We ran r2SCANh on Mg₃O₅Zn₂ (I4/mmm) and found that its theoretical band gap is 3.77 eV. We ran mBJ on AsInO₄ (Cmmm) and found that its hole mass (harmonic mean over directions) is 1.876 m_e. When a sheet of TiVSnS6 (-2% biaxial strain in its plane) is calculated with PET-OMat-S (machine-learned potential), the energy relative to the unstrained cell is 7.364 meV/atom and the mean in-plane stress, positive in tension is -1.757 N/m. We ran PET-OMAD-S (machine-learned potential) on Sc3Al2N5 (I4/mmm) and found that its volume is 10.1 Å³/atom.